zinc blende Al0.83Sc0.17N with La on 12.5% of the cation sites, stress-free, one quasi-random Al34Sc8La6N48 cell | r²SCAN+rVV10 | average effective coordination number of Al 3.9 | mean bond length at Al sites 1.918 Å | average effective coordination number of Sc 4.0 | mean bond length at Sc sites 2.080 Å | average effective coordination number of La 4.0 | mean bond length at La sites 2.335 Å
Mo2N (I41/amd, No. 141), vacancy-mediated migration of W, on Mo's site, paired with a vacancy of Mo, rich limits set by the pure elements or spontaneous vacancies, ignoring other compounds | PBEsol on r²SCAN geometries (remark: the same calculation in r2SCAN missed its lab check; the host's order may not be its lowest; the perfect host can distort, which makes this less sure; may not be converged with the cell's size; a lower path may be missing; diffusion in real samples may be far faster) | activation energy of diffusion with equilibrium vacancies, Mo-rich 3.30 eV | activation energy of diffusion with equilibrium vacancies, N-rich 3.00 eV
CCHCHCHCO(a) → CHCHCHC(a) + CO(a) on the rhodium (211) surface | optB88-vdW//rev-vdW-DF2 (remark: the same calculation in rev-vdW-DF2 missed its lab check) | reaction barrier measured from the adsorbed reactant 0.74 eV
Al-doped Pd(100) (one substitutional dopant, site 3.9 Å below the surface) | RPBE on rescaled rev-vdW-DF2 geometries (remark: the same calculation in rev-vdW-DF2 missed its lab check on pure metals) | Al-for-Pd substitution energy vs. solid aluminum and palladium -2.77 eV
vacancy-compensated HfO2:Y (space group Pca21, 12.5 at.% Y on a cation basis, 3.12% of O sites empty, dopants filling neighboring cation planes ⊥ c in turn), stress-free, Hf28Y4O62 cell, single domain, axis 1 the long one and 3 along the polarization as counted from fluorite | PBEsol (remark: not checked against measurements; a more distorted form of the stress-free polar phase is lower) | piezoelectric modulus e33 -1.05 C/m2 | piezoelectric modulus e31 -1.02 C/m2 | piezoelectric modulus e32 -1.01 C/m2 | piezoelectric modulus e15 -0.04 C/m2 | piezoelectric modulus e24 0.61 C/m2
gas-phase reaction TeI2 + NH3 → TeI(NH2) + HI | transition-state theory on r²SCAN-D4//ωB97M-V (remark: not checked against measurements; the saddle lies below the separated products; the barrier from the reactants' complex may be much higher) | common logarithm of the pseudo-unimolecular rate constant in s⁻¹ at 200 °C with the co-reactant at 100 Pa -4.3 | common logarithm of the pseudo-unimolecular rate constant in s⁻¹ at 300 °C with the co-reactant at 100 Pa -3.2 | common logarithm of the pseudo-unimolecular rate constant in s⁻¹ at 400 °C with the co-reactant at 100 Pa -2.4
CH2 on Al-terminated theta-phase CuAl2(001) with a preadsorbed CH3 density of 8.2 × 10¹⁴ cm⁻², 1.46 nm² cell | RPBE//rev-vdW-DF2 (remark: the same calculation in rev-vdW-DF2 missed its lab check on clean surfaces; the surface itself rearranges; the layer rearranges into a higher form than its reference, and a lower one may exist) | formation energy w.r.t. CH4(g) + H2(g) 2.18 eV | adsorption energy relative to that on the clean surface (positive = destabilized) 1.62 eV
the reaction H2* + Cl* → HCl* + H* on Co(0001) | optB88-vdW//rev-vdW-DF2 (remark: not checked against measurements) | ΔE_rxn (species adsorbed separately) 0.99 eV
interstitial O in amorphous In-Ga-Zn-O with an In:Ga:Zn atomic ratio of 5:1:6, at a site where it rests at charge 0 as a peroxide ion, with O bonded to In at 2.17 Å, Zn at 2.21 Å, In at 2.55 Å, and O bonded to In at 2.13 Å, In at 2.38 Å, In at 2.41 Å | HSE06 (relaxed in HSE06) (remark: a learned potential made the glass; not checked against measurements, and a related check on crystals missed; the RPA puts such levels lower in energy; one site in one model) | (0/2-) transition level below the conduction band 0.53 eV
bilayer heterostructure of H-MoSTe atop WSe2 (stacking sequence AbA BaB, Te-Mo-S with Te at the interface), sites lettered from the bottom, anions in capitals, strained to a common lattice | HSE06 on r²SCAN+rVV10 geometries (remark: not checked against measurements) | calculated band gap 1.24 eV
half-Heusler LiInSn (F-43m), r2SCAN structure | LAK (remark: its Fermi surface is small, so slight doping could change this greatly) | resistivity–mean free path product, constant-λ approximation 610 ×10⁻¹⁶ Ω m²
amorphous mixed oxide of indium, gallium and zinc in the atomic proportions 2:1:1, Ga atom (neighbours O at 1.87, 1.89, 1.90 and 1.92 Å; nearest metal In at 3.06 Å; 1.97 Å from the defect) at an O vacancy (charge +1; the missing O was bonded to 1 In, 1 Ga and 1 Zn; nearest metals Zn at 1.7 Å, Ga at 2.0 Å, In at 2.2 Å, Ga at 2.8 Å and Zn at 3.5 Å) | HSE06 on r²SCAN geometries (remark: not checked against measurements; a learned potential made the glass; it may ionize in a larger cell; this method's Ga and In couplings were 30 to 70% too small in two measured radicals; the isotropic part lacks core polarization; this form is never the stable one in HSE06) | Fermi contact term of the ⁶⁹Ga nucleus 92.0 MHz | smallest-magnitude principal component of the ⁶⁹Ga HFC tensor 82.0 MHz | principal value of A(⁶⁹Ga) with the second-largest magnitude 84.0 MHz | ⁶⁹Ga hyperfine tensor eigenvalue of greatest magnitude 109 MHz
ZrO2 in the tetragonal P42/nmc structure with Tb replacing 6.25% of the cations, charge-balanced by vacancies on 1.56% of the O sites, stress-free, one quasi-random Zr30Tb2O63 cell | r²SCAN+rVV10 (remark: not checked against measurements) | shortest axis of the pseudocubic unit cell 5.100 Å | length of the middle pseudocubic axis 5.108 Å | long-axis lattice parameter of the pseudocubic cell 5.185 Å
Si-H bond cleavage in SiH(SiH3)2-H (Si cluster model) by aqueous F⁻, 1 further explicit water, etchant at 1 mol/L, associative path | PBE0-D3(BJ)/SMD//B3LYP-D4 (remark: this method missed its lab check; the change with temperature is unreliable; with so few waters the separated reactants lie too high, so the etchant seems too reactive) | log10 k (Eyring, per bond, k in s⁻¹, 80 °C, 1 M etchant) 0.4
a-InGaZnO4, O atom (bonded to 1 In, 1 Ga and 2 Zn; 3.86 Å from the defect) at interstitial H (charge +1; as a hydroxyl; nearest metals Zn at 2.2 Å, In at 2.6 Å, Ga at 2.7 Å, In at 2.8 Å and Ga at 2.9 Å) | LAK on r²SCAN geometries (remark: such values missed their lab check; a learned potential made the glass) | electric quadrupole coupling constant C_Q of the O-17 nucleus -1.95 MHz
gas-phase reaction V(NtBu)(NMe2)3 → V(NtBu)H(NMe2)2 + MeN=CH2 | ωB97M(2)//PBE0-D3(BJ) (remark: not checked against measurements) | reaction enthalpy at 298 K 178.5 kJ/mol
wurtzite GaN (P63mc), Li on Ga's site next to interstitial H, charge -1, C3v symmetry, atom: the defect's H, with 1 N and 1 Li as neighbours | r2SCAN | Einstein frequency along the stiffest axis (all other atoms fixed) 3456 cm-1 | ν̃_E (intermediate-stiffness axis, all other atoms fixed) 757 cm-1 | Einstein wavenumber along the softest principal axis (all other atoms fixed) 753 cm-1
amorphous mixed oxide of indium, gallium and zinc in the atomic proportions 4:2:3, O atom (neighbours Zn at 1.96 Å (which has 4 O), Ga at 2.02 Å (3 O), Zn at 2.06 Å (4 O), In at 2.09 Å (6 O); 3.17 Å from the defect) at an O vacancy holding one H (charge -1; as H on metal; the missing O was bonded to 1 In, 1 Ga and 1 Zn; nearest metals Ga at 1.4 Å, In at 1.8 Å, Zn at 2.2 Å, In at 3.2 Å and Zn at 3.3 Å) | HSE06 ΔSCF on r²SCAN geometries (remark: not checked against measurements; a learned potential made the glass; it may ionize in a larger cell; metals trap two of the electrons, and in HSE06 such forms are almost never as stable as charge +1; without the cell's charged background, about 0.2 eV higher per unit of positive charge) | O 1s binding energy relative to the average for oxygen in the defect-free film -0.17 eV
a-In-Zn-O (cation ratio In:Zn = 2:1), 10 non-hydroxyl O atoms (those within 4 Å of the defect) at interstitial H (charge -1; as a hydroxyl; nearest metals In at 2.5 Å, Zn at 2.6 Å, In at 2.7 Å, In at 2.9 Å and In at 2.9 Å) | r2SCAN (remark: not checked against measurements; a learned potential made the glass; it may ionize in a larger cell; metals trap two of the electrons, and in HSE06 such forms are almost never as stable as charge +1; includes a lasting rearrangement of the glass; without the cell's charged background, about 0.2 eV higher per unit of positive charge) | average initial-state O 1s core-level binding energy shift relative to the same atoms in the defect-free structure -0.18 eV
an isolated pair of neutral I and Re atoms, lowest electronic state found, head-on collision, by centre-of-mass energy | scalar-relativistic Hartree-Fock (remark: not checked against measurements; lacks spin-orbit coupling, which matters here) | classical turning point at 1 eV 2.175 Å | classical turning point at 3 eV 2.069 Å | classical turning point at 10 eV 1.849 Å | classical turning point at 30 eV 1.594 Å | classical turning point at 100 eV 1.292 Å
bare NiSi(010), in the setting Pnma, whose b is the shortest axis, surface Si atom (bonded to 4 Ni and Si, and to C of the adsorbate; level with the adsorbate-free surface's top heavy atom) beside reacted MgCp2 (split into C5H5Mg (on Ni) and C5H5 (on Ni and Si)), coverage 0.89 per nm² | r²SCAN ΔSCF on r²SCAN+rVV10 geometries (remark: its lab check passed, but had no case like this; the thin slab distorts; the surface is metastable, as it has a lower form; other products may be lower) | BE(Si 2p3/2) relative to the Fermi edge with single-line experimental calibration 99.56 eV | XPS chemical shift of Si 2p3/2 from the substrate component -0.01 eV | initial-state component of the Si 2p3/2 binding energy shift with respect to the substrate line 0.00 eV | final-state (screening) contribution to the Si 2p3/2 binding energy shift from the substrate line -0.01 eV
the reaction AlH(CH3)2* + Ti(CH3)Cl3* → AlH(CH3)2Cl* + Ti(CH3)Cl2* on Al-terminated γ-TiAl(110) | r²SCAN+rVV10//rev-vdW-DF2 (remark: this method puts whole depositions too far uphill; a bond is so stretched that an adsorbate may be little more than its pieces; the energy of spin polarization is rev-vdW-DF2's; the slab's lower magnetic state isn't used) | ΔE_rxn (species adsorbed separately) 0.34 eV
magnesium- and vanadium-codoped wurtzite AlN, with 33.3% and 16.7% of cation sites occupied, respectively, stress-free, one quasi-random Al24Mg16V8N48 cell | HSE06 (remark: the same calculation in r2SCAN+rVV10 missed its lab check) | ordinary component of the high-frequency dielectric tensor, E ⊥ c 5.17 | high-frequency dielectric constant parallel to the c axis 5.45
the gas-phase dissociative ionization e⁻ + WF2 → WF + F⁺ + 2 e⁻ | B2GP-PLYP-D3(BJ)//ωB97X-D3(BJ) (remark: not checked against measurements; a ground state's spin is unsure) | 0 K thermochemical threshold energy 23.91 eV